Within r2SCAN+SOC, Au1 Cu4 Zr1 (F-43m, no. 216) is found to have a V/N of 13.8 Å³/atom.

Within r2SCAN-L, H1 Rb1 S1 (Cmcm, no. 63) is found to have a V/N of 25.3 Å³/atom.